According to r²SCAN+rVV10, AgNbSiS4 [Amm2] has a site magnetic moment (max.) of 0.28 Bohr magnetons, a μ0M of 0.00 T, an abs(P(EF)) of 1 % and a min(E_non-FM) − EFM of -13 meV per magnetic atom.
According to GGA-PBEsol, Ti2MnAl5 [P4/mmm] has a shear modulus of 89 GPa and a Young's modulus of elasticity of 214 GPa.